Calculated properties

HSE06 gives Li8Se3SO16 [P2, monoclinic] a ⟨dNN⟩ (S site, 6-fold coordination) of 1.833 angstrom.